Task: estimate the r²SCAN+rVV10 result for Ba5Sb4 (Cmce).
Answer: phonon free energy at 50 K 13 meV atom⁻¹, phonon free energy at 100 K 4 meV atom⁻¹, phonon free energy at 200 K -30 meV atom⁻¹, phonon free energy at 298 K -77 meV atom⁻¹, phonon free energy at 600 K -264 meV atom⁻¹ and phonon free energy at 1000 K -572 meV atom⁻¹

Q: What does r²SCAN+U give for Mn2Ge3O8 (C2/m) (T/K = 300)?
A: The ω at 50% κph accumulation is 77 cm⁻¹ and the ω at 90% κph accumulation is 183 cm⁻¹.